First-principles data

r2SCAN predicts that the orthorhombic TaNiSi2(100) surface in Pmn2_1, No. 31 (6.1 Å thin film) (remark: doubtful: it includes the strain energy of another functional's geometry) has a surface energy of 1.28 J/m2.
vdW-DF2 predicts that the orthorhombic TiGeO4(010) surface in Cmmm, No. 65 (9.8 Å thin film) (remark: doubtful: it includes the strain energy of another functional's geometry) has a surface energy of 1.11 J/m2.
PBEsol gives the fluorite-type cobalt disilicide(111) surface (9.2 Å thin film) a surface energy of 1.78 J/m2.
PET-OMAD-S (machine-learned potential) predicts that the orthorhombic GeSc2SeTe3(010) surface in Imm2, No. 44 (8.7 Å thin film) has a surface energy of 0.36 J/m2.
PBEsol gives the cotunnite-type barium chloride(010) surface (9.4 Å thin film) a surface energy of 0.29 J/m2.
LDA predicts that the orthorhombic Zr2NbCN2(010) surface in Imm2, No. 44 (4.5 Å thin film) (remark: doubtful: it includes the strain energy of another functional's geometry) has a surface energy of 1.83 J/m2.
PET-MAD-S 1.6 (machine-learned potential) predicts that the (010) surface of InGaN2 in Cm (6.7 Å film) has a surface energy of 1.52 J/m2.
WC predicts that the cuprite copper(I) oxide(111) surface (4.9 Å thin film) (remark: doubtful: it includes the strain energy of another functional's geometry) has a surface energy of 1.30 J/m2.
SevenNet-l3i5 (machine-learned potential) gives the tetragonal Zr5CN4(110) surface in I4/mmm, No. 139 (9.2 Å thin film) a surface energy of 1.26 J/m2.
PBEsol predicts that the (0001) face of tistarite (titanium sesquioxide) (4.6 Å thin film) has a surface energy of 1.30 J/m2.
PET-OMAD-S (machine-learned potential) predicts that the hexagonal YSc(11-20) surface in P-6m2, No. 187 (6.9 Å thin film) has a surface energy of 1.06 J/m2.
SevenNet-0+D3(BJ) (machine-learned potential) predicts that the (110) face of orthorhombic tantala (Ta2O5) in Cmmm, No. 65 (3.7 Å thin film) has a surface energy of 0.76 J/m2.
vdW-DF-cx gives the rhombohedral MgS2(11-20) surface in R-3m, No. 166 (5.9 Å thin film) (remark: doubtful: it includes the strain energy of another functional's geometry) a surface energy of 0.83 J/m2.
PET-OMat-S (machine-learned potential) predicts that the orthorhombic SrAg2(110) surface in Imma, No. 74 (10.3 Å thin film) has a surface energy of 0.62 J/m2.
PBEsol predicts that the orthorhombic CoFe(010) surface in Cmmm, No. 65 (11.9 Å thin film) has a surface energy of 2.64 J/m2.
MACE-MPA-0 (machine-learned potential) gives the orthorhombic FeCoNi(010) surface in Imm2, No. 44 (5.3 Å thin film) a surface energy of 2.40 J/m2.
CHGNet 0.3.0 (machine-learned potential) gives the (001) surface of GaNbO4 in C2/m (18.9 Å film) a surface energy of 0.38 J/m2.
LDA gives the (100) surface of rutile CrO2 in P42/mnm (8.8 Å film) (remark: doubtful: it includes the strain energy of another functional's geometry) a surface energy of 1.50 J/m2.
PBEsol gives the (100) surface of BaSn in Cmcm (8.1 Å film) (remark: doubtful: it includes the strain energy of another functional's geometry) a surface energy of 0.75 J/m2.
PBE gives the (11-20) surface of NbAl in P-6m2 (5.9 Å film) a surface energy of 1.79 J/m2.
PBE gives the delafossite PdCoO2(11-20) surface (4.3 Å thin film) a surface energy of 1.44 J/m2.
PBEsol predicts that the trigonal Si2CGe(11-20) surface in P3m1, No. 156 (3.5 Å thin film) has a surface energy of 0.79 J/m2.
WC gives the sphalerite-type cadmium selenide(110) surface (11.0 Å thin film) (remark: doubtful: it includes the strain energy of another functional's geometry) a surface energy of 0.39 J/m2.
PET-OMat-S (machine-learned potential) gives the (11-20) face of rhombohedral bismuth arsenide (BiAs) in R3m, No. 160 (16.7 Å thin film) a surface energy of 0.45 J/m2.